DFT results

With HSE06 hybrid DFT, we obtain for monoclinic RbY3(CN2)5 (space group C2/c) a theoretical energy gap of 4.4 eV.
Calculations on the (01-11) surface of OsPd11Au4Sn16 (space group P-3m1) with r2SCAN meta-GGA yield a surface energy γ of 1.0 J/m².